Simulation summary

crystal	symmetry	theory	remark	formation energy [eV/atom]
tetragonal SrCa2AsBr3	#123	r²SCAN	-	-2.13
monoclinic SnGeSb4Te8	#12	LDA	doubtful: it includes the strain energy of another functional's geometry	-0.14
In4AlGaSb6	Pm	PBEsol	-	-0.08
monoclinic CsRb3Ga4S8	#5	WC	doubtful: it includes the strain energy of another functional's geometry	-1.05
monoclinic In3GaN4	#8	r²SCAN	doubtful: it includes the strain energy of another functional's geometry	-0.18
tetragonal In2GaSb3	#119	MACE-MPA-0 (machine-learned potential)	-	-0.13
monoclinic Li4SiGeO6	#8	PW91	-	-2.23
monoclinic SnPb2CdZnSe5	#8	LAK	doubtful: it includes the strain energy of another functional's geometry	-0.56
monoclinic Li3Al2GaO6	#12	PBEsol	-	-2.57
Mo2S3Se	Pmn21	PBE+D3(BJ)	-	-0.92
TiTaRu2Al2	Pmm2	PBEsol	-	-0.42
monoclinic Ta3GeSi5	#5	WC	doubtful: it includes the strain energy of another functional's geometry	-0.50